Q: What does PBEsol+U give for CaUO4 (R-3m)?
A: The volume is 12.5 Å³/atom.

Q: What does HSE06+D3 give for PbZnTe2 (R3m) (-1% biaxial strain in the (0001) plane) (remark: without LO-TO splitting)?
A: The highest zone-center phonon frequency is 216 cm-1.

Task: estimate the M11-L result for LiVSe2 (R3m) (+1.5% equibiaxial strain in (0001), other strain components zero).
Answer: calculated band gap 0.21 eV

Task: estimate the DFT (PBEsol) result for Sc3CoPt2 (P4/mmm).
Answer: lattice constant a 3.223 Å, lattice constant c 9.519 Å, density 9.808 g/cm³, mean distance to the nearest neighbour 2.762 Å, shortest distance from Co to its first shell of neighbours 2.726 Å and longest distance from Co to its first shell of neighbours 2.726 Å

Task: estimate the DFT (PBEsol) result for Pd2AgAuZn (Cmcm).
Answer: formation energy -0.31 eV/atom

Q: What does GFN1-xTB (tight binding) give for SiSn (P3m1)?
A: The volume is 27.5 Å³/atom.

Task: estimate the PET-OMat-S (machine-learned potential) result for Pb4SnSe3Te2 (R-3m).
Answer: bulk modulus 44 GPa

Q: What does mBEEF give for RuCoSi (P4/nmm)?
A: The density of states within about 0.2 eV of the Fermi level is 0.670 states/eV per atom, the spin polarisation near the Fermi level is 39.95 % and the largest spin moment on one atom is 0.629 μB.